Calculated properties

Crystal  Space group  System  Method  Result
PtNi₅  P4/mmm  -  HSEsol  mean density of states in a window of roughly ±0.2 eV centred on EF 0.401 states/eV per atom; spin polarization P close to the Fermi level -46.64 %; max. atomic spin moment ms 1.065 μB
NbPdAl  P6₃/mmc  lattice fixed to that of NbPdGa  r²SCAN  mean density of states in a window of roughly ±0.2 eV centred on EF 0.640 states/eV per atom; free-carrier plasma energy averaged over all directions 4.907 eV; ab-plane unscreened plasma frequency 3.541 eV; c-axis Drude plasma frequency 6.867 eV; bulk resistivity × MFP, directional mean 9.984 10⁻¹⁶ Ω m²; (ρλ)_ab 17.36 10⁻¹⁶ Ω m²
WPd₄  I4/m  -  GGA-PBEsol  mean density of states in a window of roughly ±0.2 eV centred on EF 0.744 states/eV per atom; Hill shear modulus 96.27 GPa; Hill-averaged Young's modulus 255.4 GPa; C11 347.1 GPa; C12 174.7 GPa; C13 207.7 GPa
NaRhF₆  R-3  -2.4% (0001) biaxial strain, out-of-plane dimension fixed  r²SCAN+D3(BJ)  mean density of states in a window of roughly ±0.2 eV centred on EF 0.669 states/eV per atom; spin polarization P close to the Fermi level -100 %; max. atomic spin moment ms 1.093 μB; strain energy 2.073 meV per atom; half-trace of the in-plane stress tensor (compression negative) -1.239 GPa
Lu₂PdAg  P4/mmm  -  r²SCAN+SOC  mean density of states in a window of roughly ±0.2 eV centred on EF 0.620 states/eV per atom; mean magnitude of the group velocity on the Fermi surface 6.041 10⁵ m/s
YFe2Ga2C  P4/mmm  -  HSE  mean density of states in a window of roughly ±0.2 eV centred on EF 0.272 states/eV per atom; Hill shear modulus 119.5 GPa; Hill-averaged Young's modulus 289.4 GPa; C11 359.2 GPa; C12 124.0 GPa; C13 84.08 GPa
rock-salt tantalum carbide  Fm-3m  -1.5% (110) biaxial strain, out-of-plane dimension fixed  HSE  mean density of states in a window of roughly ±0.2 eV centred on EF 0.250 states/eV per atom; mean magnitude of the group velocity on the Fermi surface 11.86 10⁵ m/s; strain energy 13.46 meV per atom; half-trace of the in-plane stress tensor (compression negative) -13.70 GPa
Ti₂NiAu  P4mm  -1.2% equibiaxial strain in (100)  SCAN+rVV10  mean density of states in a window of roughly ±0.2 eV centred on EF 0.762 states/eV per atom; mean magnitude of the group velocity on the Fermi surface 2.872 10⁵ m/s
1T-titanium diselenide  P-3m1  +2.4% [1-100] uniaxial strain  HSE06+D3(BJ)  mean density of states in a window of roughly ±0.2 eV centred on EF 0.085 states/eV per atom
Cu2Se  C2/m  on the lattice of Cu2Te  r²SCAN+D3(BJ)  mean density of states in a window of roughly ±0.2 eV centred on EF 0.122 states/eV per atom
Al₄Pb  I4/m  -  mBEEF  mean density of states in a window of roughly ±0.2 eV centred on EF 0.427 states/eV per atom
SnPtS₂Te₂  P2/m  -  optB88-vdW  mean density of states in a window of roughly ±0.2 eV centred on EF 0.132 states/eV per atom; Hill shear modulus 19.57 GPa; Hill-averaged Young's modulus 49.41 GPa; Poisson's ratio (Hill) 0.262; longitudinal wave velocity of the polycrystalline aggregate 3.032 km/s; polycrystalline shear wave velocity 1.722 km/s